Simulation summary

Task: estimate the a fit to the RPA's screening (on r2SCAN's bands) result for protoenstatite (magnesium metasilicate).
Answer: inverse range of the screening 1.43 Å⁻¹

Task: estimate the a fit to the RPA's screening (on r2SCAN's bands) result for tetragonal lead titanate (P4mm).
Answer: inverse range of the screening 1.38 Å⁻¹

Task: estimate the a fit to the RPA's screening (on r2SCAN's bands) result for KSrTiTaO₆ (F-43m).
Answer: inverse range of the screening 1.42 Å⁻¹

Q: What does a fit to the RPA's screening (on r2SCAN's bands) give for PbTeO3 (P41)?
A: The inverse range of the screening is 1.27 Å⁻¹.

Task: estimate the a fit to the RPA's screening (on r2SCAN's bands) result for Li₂MgSe₂ (R3m).
Answer: inverse range of the screening 1.13 Å⁻¹

Q: What does a fit to the RPA's screening (on r2SCAN's bands) give for silicon carbide (Pbam)?
A: The inverse range of the screening is 1.42 Å⁻¹.

Task: estimate the a fit to the RPA's screening (on r2SCAN's bands) result for Cs3RbTe3S3 (P1).
Answer: inverse range of the screening 1.13 Å⁻¹

Task: estimate the a fit to the RPA's screening (on r2SCAN's bands) result for InSiSe₃ (R-3).
Answer: inverse range of the screening 1.21 Å⁻¹

Q: What does a fit to the RPA's screening (on r2SCAN's bands) give for Li₃Mg₂ZnAs₃ (I-4m2)?
A: The inverse range of the screening is 1.14 Å⁻¹.

Q: What does a fit to the RPA's screening (on r2SCAN's bands) give for Tl₅IBr₈ (I-4)?
A: The inverse range of the screening is 1.14 Å⁻¹.

Q: What does a fit to the RPA's screening (on r2SCAN's bands) give for HfSnO₄ (Pmn2₁)?
A: The inverse range of the screening is 1.45 Å⁻¹.

Q: What does a fit to the RPA's screening (on r2SCAN's bands) give for KSbS₂ (C2/c)?
A: The inverse range of the screening is 1.17 Å⁻¹.